We ran r2SCAN+rVV10 on the reaction Si2H6(g) + Cl* → SiH3* + SiH3Cl(g) (exchange with a surface group; the two bonds swap partners) at a surface Sn atom next to Ge on (2×1) phase of Cl-covered Ge(001) (surface supercell of 2.56 nm²) and found that its transition-state interatomic distance of the Si–Sn bond made in the reaction is 2.87 Å, its transition-state interatomic distance of the Si–Cl bond made in the reaction is 2.35 Å, its TS bond length of the Si–Si bond that is cleaved is 2.52 Å, its transition-state interatomic distance of the Sn–Cl bond broken in the reaction is 3.61 Å and its lower bound on ν_imag at the transition state is 231 1/cm.